First-principles data

crystal, system, functional, remark, excess energy over a mechanical mixture of 0.5 perovskite BaTiO3 and 0.5 perovskite LaAlO3 [meV per formula unit]
perovskite BaTiO3 with 4 La for Ba and 4 Al for Ti in 8 formula units, "one quasi-random cell, stress-free", DFT-PBEsol, not checked against measurements, 155.1